Formula, System, Method, Remark, C_Q(⁶⁷Zn) [MHz], EFG asymmetry parameter η
InGaZnO4 quenched into the amorphous state at 270 K ps⁻¹, "Zn atom (with a share of the trapped electrons; neighbours O at 1.96, 2.03 and 2.26 Å; nearest metal Zn at 2.76 Å; 1.49 Å from the defect) at an O vacancy (charge 0; the missing O was bonded to 2 In and 2 Zn; nearest metals Zn at 1.5 Å, Zn at 1.9 Å, In at 1.9 Å, In at 2.4 Å and Ga at 3.5 Å)", HSE06 on r2SCAN geometries, "such values missed their lab check; a learned potential made the glass; the sign means little, as η is near 1", -17.5, 0.92